Computed values

optB88-vdW//r2SCAN+rVV10 predicts that the reaction Si-H* + Mo(NMe2)4 → Si-NMe2* + MoH(NMe2)3 (Mo(NMe2)4 = tetrakis(dimethylamido)molybdenum) on Si(100)-(2×1):H with one H per dimer atom (1.18 nm² cell) (remark: r2SCAN+rVV10 missed its lab check on barriers; an electron probably moves on adsorption; from a constrained structure, not a true saddle) has an activation barrier from the adsorbed state of 0.99 eV.
r2SCAN+rVV10 gives the etch step (*O)2SiF2 + CHF3(g) → (*O)SiF3 + *OCHF2 (CHF3 breaking the Si-O back bond; once the site has reacted with 1 HF) on amorphous SiO₂ slab terminated with OH at an areal density of 4.1 nm⁻² (at the Si that starts bonded to F at 1.57, F at 1.58, O at 1.60 and O at 1.61 Å, whose 1.61 Å bond breaks, 1.45 nm² cell) (remark: this method missed its lab check on barriers; one patch of a glass that a learned potential made; one site of one small amorphous model; the saddle may be that of another motion; the surface is metastable, as it has a lower form) an activation energy from the adsorbed state of 2.35 eV, a transition state energy E_TS referenced to the free reactants of 1.94 eV, a backward barrier of 2.36 eV and an overall energy barrier (largest rise from any state to a later one) of 2.35 eV.